{"formula": "AlBAs2", "sg": "R3m", "case": "(11-20) surface, 7.3 Å film", "xc": "DFT-HSE06", "ionization energy [eV]": 5.63}
{"formula": "PbSnO3", "sg": "R-3", "case": "(11-20) surface, 5.5 Å film", "xc": "DFT-HSE06", "ionization energy [eV]": 6.90}
{"formula": "rhombohedral In2ZrI6", "sg": "R-3", "case": "atomically thin sheet, 3L", "xc": "DFT-HSE06", "ionization energy [eV]": 5.93}
{"formula": "monoclinic K5AuCl4", "sg": "C2/m", "case": "(010) slab, film thickness 6.7 Å", "xc": "DFT-PBEsol", "ionization energy [eV]": 4.78}
{"formula": "orthorhombic Al2BAs3", "sg": "Imm2", "case": "(010) slab, film thickness 11.4 Å", "xc": "DFT (LDA)", "ionization energy [eV]": 4.78}
{"formula": "cubic K2NaIrH6", "sg": "Fm-3m", "case": "(110) slab, film thickness 8.5 Å", "xc": "DFT-r2SCAN", "ionization energy [eV]": 4.34}
{"formula": "LiNbO3-type MgSnO3", "case": "(11-20) slab, film thickness 7.9 Å", "xc": "HSEsol", "ionization energy [eV]": 7.86}
{"formula": "orthorhombic MgCd2SSe2", "sg": "Cmc2_1", "case": "(100) slab, film thickness 18.9 Å", "xc": "BEEF-vdW", "ionization energy [eV]": 6.38}
{"formula": "CaBi2O4", "sg": "C2/m", "case": "(110) surface, 13.3 Å film", "xc": "SOGGA", "ionization energy [eV]": 5.53}
{"formula": "NaAcPo2", "sg": "R-3m", "case": "(11-20) surface, 12.0 Å film", "xc": "DFT-r2SCAN", "ionization energy [eV]": 4.24}
{"formula": "orthorhombic ZrSnTe4", "sg": "Imma", "case": "(110) slab, film thickness 8.4 Å", "xc": "HSEsol", "remark": "doubtful: this k-mesh is coarse for a metal", "ionization energy [eV]": 5.75}
{"formula": "trigonal In3GaPAs3", "sg": "P3m1", "case": "(11-20) slab, film thickness 10.5 Å", "xc": "r²SCAN+D4", "ionization energy [eV]": 5.28}
{"formula": "LaBiO3", "sg": "R-3", "case": "(10-11) surface, 10.2 Å film", "xc": "HSE03", "ionization energy [eV]": 6.19}
{"formula": "Mg2ZnN2", "sg": "I4/mmm", "case": "(110) surface, 6.6 Å film", "xc": "DFT (LDA)", "ionization energy [eV]": 4.55}
{"formula": "Zn2Sn2GeO8", "sg": "C2/m", "case": "(100) surface, 15.6 Å film", "xc": "DFT-r2SCAN", "ionization energy [eV]": 7.56}
{"formula": "rhombohedral KTlI2", "sg": "R-3m", "case": "(11-20) slab, film thickness 4.9 Å", "xc": "DFT (LDA)", "ionization energy [eV]": 5.51}
{"formula": "orthorhombic Ga5NAs4", "sg": "Imm2", "case": "(100) slab, film thickness 5.8 Å", "xc": "HISS", "remark": "doubtful: this k-mesh is coarse for a metal", "ionization energy [eV]": 5.78}
{"formula": "tetragonal Li2TlAsS4", "sg": "I-42m", "case": "(100) slab, film thickness 16.5 Å", "xc": "TM", "ionization energy [eV]": 5.95}
{"formula": "orthorhombic Cd2Hg3S3Se2", "sg": "Imm2", "case": "(010) slab, film thickness 6.3 Å", "xc": "DFT-PBEsol", "ionization energy [eV]": 5.40}
{"formula": "GaAl4PAs4", "sg": "Imm2", "case": "(100) surface, 8.0 Å film", "xc": "r²SCAN+D3(BJ)", "ionization energy [eV]": 5.66}
{"formula": "trigonal BeCdHgS3", "sg": "P3m1", "case": "(11-20) slab, film thickness 3.9 Å", "xc": "DFT-HSE06", "ionization energy [eV]": 6.71}
{"formula": "chalcopyrite ZnSnN2", "sg": "I-42d", "case": "(110) surface, 10.0 Å film", "xc": "DFT-HSE06", "ionization energy [eV]": 6.01}
{"formula": "tetragonal MgSO4", "sg": "I4_1/amd", "case": "(110) slab, film thickness 11.6 Å", "xc": "DFT (LDA)", "ionization energy [eV]": 8.27}
{"formula": "Pb3S2Se", "sg": "Immm", "case": "(010) surface, 12.0 Å film", "xc": "DFT (LDA)", "ionization energy [eV]": 4.74}
{"formula": "NaBi2NbO6", "sg": "P21/c", "case": "(010) surface, 12.1 Å film", "xc": "DFT-PBEsol", "ionization energy [eV]": 5.75}
{"formula": "monoclinic Sr2GeNAs", "sg": "P2_1/m", "case": "(010) slab, film thickness 7.9 Å", "xc": "DFT-r2SCAN", "ionization energy [eV]": 2.94}
{"formula": "SnZrO3", "sg": "R-3", "case": "sheet, 1 layer", "xc": "TASK", "ionization energy [eV]": 5.94}
{"formula": "Ga2AlBAs4", "sg": "R3m", "case": "(11-20) surface, 9.6 Å film", "xc": "BEEF-vdW", "ionization energy [eV]": 5.22}
{"formula": "PbSnPo2", "sg": "R-3m", "case": "(11-20) surface, 4.6 Å film", "xc": "MS0", "ionization energy [eV]": 4.34}
{"formula": "RbBaHgBi", "sg": "F-43m", "case": "(110) surface, 11.9 Å film", "xc": "HSE03", "ionization energy [eV]": 2.91}
{"formula": "hexagonal Ca5Pb3", "sg": "P6_3/mcm", "case": "(10-11) slab, film thickness 10.4 Å", "xc": "DFT-HSE06", "ionization energy [eV]": 2.94}
{"formula": "PbF3", "case": "slab cut parallel to the (001) plane, roughly 9 angstroms thick", "xc": "HISS", "ionization energy [eV]": 9.55}